{"compound": "the aqueous cleavage of the Si-O bond of SiF3-OSiH3 (a cluster model of SiO2) by HF2⁻", "system": "3 further explicit waters, etchant at 1 mol/L, an alternative to the lowest path found, associative path", "method": "DLPNO-CCSD(T)/CBS//B3LYP-D4 plus ωB97M-V/SMD solvation", "remark": "this method missed its lab check; rough, as a constrained structure stands in for a saddle", "Gibbs energy barrier at 25 °C (largest rise from the reactants or any minimum reached first) [kJ/mol]": 38.9}